Bi₂CmO₄I in P4/mmm, #123 by r²SCAN -> hole mass (in the ab plane) 1.4 m_e
Cs2NbSe2S in C2/m by r2SCAN+rVV10 -> hole mass (along b) 1.4 m_e, hole mass (along c) 15 m_e
C₁₃H₁₄N₆O₆ in P1̄, #2 by r2SCAN+rVV10 -> hole mass (at 9° from b) 6.7 m_e, hole mass (at 30° from the normal to the bc plane) 22 m_e
C16H12Cl4N2O2 in C2/c by r2SCAN+rVV10 -> hole mass (along b) 9.3 m_e, hole mass (at 8° from the normal to the bc plane) 14 m_e, hole mass (at 8° from c) 20 m_e
CuPt-ordered InGaAs₂ by r2SCAN+rVV10 -> hole mass (in the ab plane) 0.25 m_e, hole mass (along c) 1.0 m_e
Eu2SiSe4 in P21/m by r2SCAN+rVV10 -> hole mass (along b) 22 m_e
CsKZn₂Sb₂ in P3̄m1, #164 by r2SCAN+rVV10 -> hole mass (in the ab plane) 0.24 m_e, hole mass (along c) 5.4 m_e
BaCu4TiO(PO4)4 in P4212 by r²SCAN -> hole mass (in the ab plane) 28 m_e, hole mass (along c) 45 m_e
Cs₂RbAu₃Bi₂ in R3̄m, #166 by r2SCAN+rVV10 -> hole mass (in the ab plane) 0.68 m_e, hole mass (along c) 0.50 m_e
CaLaFeSbO6 in P1 by r2SCAN+U -> hole mass (at 8° from [1−11]) 8.1 m_e, hole mass (at 7° from [1−1−1]) 8.8 m_e
Na₂BaCoV₂O₈ in P3̄, #147 by r2SCAN+U -> hole mass (in the ab plane) 3.4 m_e, hole mass (along c) 5.1 m_e
Cs₂HfW₃O₁₂ in C2, #5 by r²SCAN -> hole mass (at 6° from the normal to the ab plane) 1.8 m_e, hole mass (along b) 7.1 m_e, hole mass (at 6° from a) 7.8 m_e